Simulation summary

We ran r2SCAN meta-GGA on lithium segregated at the Cu(111)∥Ru(0001) coincidence interface (most stable site, one solute atom per 0.72 nm², matched at 13:12 surface cells, rotated by 16.1°, Ru strained by -2.7% and -2.7%) (remark: an idealized interface, with no sites tried inside the Ru) and found that its shortest Li–Cu interatomic distance involving the solute is 2.45 angstrom, its shortest Li–Ru interatomic distance involving the solute is 2.46 angstrom, its Bader charge of the Li solute is 0.84 e and its Voronoi volume V_V of solute Li is 12.4 Å3.